{"compound": "Sc₂Pt₄SnSi", "space_group": "#38", "method": "r2SCAN", "average volume per atom [A^3/atom]": 17.3}
{"compound": "CaLa₃Ge₂", "space_group": "#26", "method": "r2SCAN", "average volume per atom [A^3/atom]": 30.1}
{"compound": "RbAg₂Br₆", "space_group": "#12", "method": "r2SCAN+rVV10", "average volume per atom [A^3/atom]": 33.8}
{"compound": "Ta₂WTe₄Se₂", "space_group": "#156", "method": "r2SCAN+rVV10", "average volume per atom [A^3/atom]": 25.8}
{"compound": "Li₃SmTb₂Te₆", "space_group": "#12", "method": "r2SCAN+rVV10", "average volume per atom [A^3/atom]": 28.8}
{"compound": "Cr₃FeRh₄", "space_group": "#139", "method": "r2SCAN", "average volume per atom [A^3/atom]": 13.4}
{"compound": "Na4Mn3ZrSe8", "space_group": "R-3m", "method": "r2SCAN", "average volume per atom [A^3/atom]": 22.2}
{"compound": "Sr₁₂Au₆N", "space_group": "#148", "method": "r2SCAN", "average volume per atom [A^3/atom]": 35.3}